DFT results

| Crystal | System | Theory | Remark | Isotropic hyperfine constant a_iso of tellurium-125 [MHz] | Anisotropic ¹²⁵Te hyperfine constant b (A∥ = a + 2b) [MHz] |
|---|---|---|---|---|---|
| zinc blende GaAs | defect pair of a substitutional O impurity at the As site and a substitutional Te impurity at the As site (O_As–Te_As), charge +1, spin 1/2, about C1 symmetry, nucleus: Te with 4 Ga at 2.67 to 2.74 Å, part of the defect, 4.58 Å from the atom with the most spin | r²SCAN on HSE06 geometries | this charge is never the stable one; the isotropic part lacks core polarization; in a test radical the isotropic part was over 25% off the all-electron value | -1.04 | -8.93 |